First-principles data

| compound | symmetry | theory | result |
|---|---|---|---|
| triclinic Cl6 Cu1 S2 | #2 | r2SCAN+rVV10 | energy separation to the next valence band of the same spin 0.47 eV |
| monoclinic Cr1 Li4 O6 Ta1 | #5 | r2SCAN+U | energy separation to the next valence band of the same spin 0.01 eV |
| trigonal Br6 Ca1 Li1 U1 | #163 | r2SCAN+U | energy separation to the next valence band of the same spin 0.00 eV; depth of the opposite-spin valence-band top below the VBM 2.17 eV |
| rhombohedral Ce3 Rb4 S8 Y1 | #166 | r2SCAN+rVV10 | energy separation to the next valence band of the same spin 0.00 eV; depth of the opposite-spin valence-band top below the VBM 0.03 eV |